## 180° ferroelectric domain wall parallel to (110) in the polar orthorhombic (Pca2_1) phase of HfO2, a twin that exchanges a and b, by the operation (b,-a,-c)
r²SCAN+rVV10 results
lav(Hf), domain interior: 2.143 Å
mean bond length dav of Hf in the domain-wall layer: 2.149 Å
mean bond length of Hf at the moving wall's transition state: 2.193 Å

## 180° ferroelectric domain wall parallel to (100) in the polar orthorhombic (Pca2_1) phase of Hf0.5Zr0.5O2, with the tetragonal pattern kept and the polar layers in register, cations ordered in planes that alternate along c
r²SCAN+rVV10 results
lav(Hf), domain interior: 2.144 Å
lav(Zr), domain interior: 2.160 Å
mean bond length dav of Hf in the domain-wall layer: 2.143 Å
mean bond length dav of Zr in the domain-wall layer: 2.158 Å
mean bond length of Hf at the moving wall's transition state: 2.144 Å
mean bond length of Zr at the moving wall's transition state: 2.161 Å